{"formula": "Cs2CuAuCl6", "sg": "I4/mmm, #139", "case": "fluorine substitutional on chlorine (next to 1 Au), substitution level 1/18", "xc": "r²SCAN", "theoretical max. energy gap near EF [eV]": 2.148, "theoretical HOMO-LUMO gap [eV]": 0.501}
{"formula": "Cd5Zn2Se3Te4", "sg": "R3m", "xc": "HSE", "theoretical max. energy gap near EF [eV]": 1.036, "theoretical HOMO-LUMO gap [eV]": 1.036}
{"formula": "LiCu2TaSe4", "sg": "P-42m", "xc": "mBEEF", "theoretical max. energy gap near EF [eV]": 1.706, "theoretical HOMO-LUMO gap [eV]": 1.706}
{"formula": "Ni2SeS3", "case": "sheet", "xc": "OFR2", "remark": "doubtful: the result may owe much to the strain of another method's geometry", "theoretical max. energy gap near EF [eV]": 0.367, "theoretical HOMO-LUMO gap [eV]": 0.367}